First-principles data

## MnPd12In3 in #123
DFT-r2SCAN results
mean Bader basin volume (Mn): 10.9 Å³
mean Bader basin volume (Pd): 16.4 Å³
mean Bader basin volume (In): 14.5 Å³

## Ba2Ir3AuSn4 in #115
DFT-r2SCAN results
mean Bader basin volume (Ba): 25.0 Å³
mean Bader basin volume (Ir): 27.2 Å³
mean Bader basin volume (Au): 24.8 Å³
mean Bader basin volume (Sn): 21.1 Å³

## Nb4CoGa in #124
DFT-r2SCAN results
mean Bader basin volume (Nb): 16.6 Å³
mean Bader basin volume (Co): 14.6 Å³
mean Bader basin volume (Ga): 17.1 Å³

## Mg2MnAl3S8 in #166
DFT-r2SCAN results
mean Bader basin volume (Mg): 6.3 Å³
mean Bader basin volume (Mn): 10.3 Å³
mean Bader basin volume (Al): 4.7 Å³
mean Bader basin volume (S): 28.6 Å³

## Ca2CoWO6 in C2/m
r²SCAN+U results
mean Bader basin volume (Ca): 11.8 Å³
mean Bader basin volume (Co): 8.8 Å³
mean Bader basin volume (W): 8.3 Å³
mean Bader basin volume (O): 12.8 Å³

## Rb3Fe2S4 in #62
r²SCAN+rVV10 results
mean Bader basin volume (Rb): 27.3 Å³
mean Bader basin volume (Fe): 12.4 Å³
mean Bader basin volume (S): 33.5 Å³

## Sc4Ag2InGa in #166
DFT-r2SCAN results
mean Bader basin volume (Sc): 12.4 Å³
mean Bader basin volume (Ag): 27.0 Å³
mean Bader basin volume (In): 30.1 Å³
mean Bader basin volume (Ga): 28.8 Å³

## Hf3ZrZn2 in P4/mmm
DFT-r2SCAN results
mean Bader basin volume (Hf): 19.6 Å³
mean Bader basin volume (Zr): 19.3 Å³
mean Bader basin volume (Zn): 19.4 Å³

## Hf2Zr3TiN6 in #12
DFT-r2SCAN results
mean Bader basin volume (Hf): 10.7 Å³
mean Bader basin volume (Zr): 11.5 Å³
mean Bader basin volume (Ti): 8.7 Å³
mean Bader basin volume (N): 12.3 Å³

## RhPtAu2Bi6 in #14
r²SCAN+rVV10 results
mean Bader basin volume (Rh): 19.6 Å³
mean Bader basin volume (Pt): 23.9 Å³
mean Bader basin volume (Au): 23.8 Å³
mean Bader basin volume (Bi): 26.4 Å³

## Cs2Ag2UTe4 in #12
r²SCAN+rVV10 results
mean Bader basin volume (Cs): 38.7 Å³
mean Bader basin volume (Ag): 22.3 Å³
mean Bader basin volume (U): 22.8 Å³
mean Bader basin volume (Te): 42.6 Å³

## Ti2Ta3Si4 in #14
DFT-r2SCAN results
mean Bader basin volume (Ti): 11.1 Å³
mean Bader basin volume (Ta): 15.0 Å³
mean Bader basin volume (Si): 18.2 Å³

## C16H12N2O4S in #2
r²SCAN+rVV10 results
mean Bader basin volume (C): 9.6 Å³
mean Bader basin volume (H): 5.4 Å³
mean Bader basin volume (O): 16.2 Å³
mean Bader basin volume (N): 11.9 Å³
mean Bader basin volume (S): 25.8 Å³

## Na3Y3ThTe8 in #166
r²SCAN+rVV10 results
mean Bader basin volume (Na): 10.1 Å³
mean Bader basin volume (Y): 16.4 Å³
mean Bader basin volume (Th): 23.7 Å³
mean Bader basin volume (Te): 49.3 Å³

## ZrAt2Br in #63
r²SCAN+rVV10 results
mean Bader basin volume (Zr): 15.5 Å³
mean Bader basin volume (At): 49.2 Å³
mean Bader basin volume (Br): 36.8 Å³

## Ir6Zn5Ge in #65
DFT-r2SCAN results
mean Bader basin volume (Ir): 17.5 Å³
mean Bader basin volume (Zn): 9.5 Å³
mean Bader basin volume (Ge): 10.6 Å³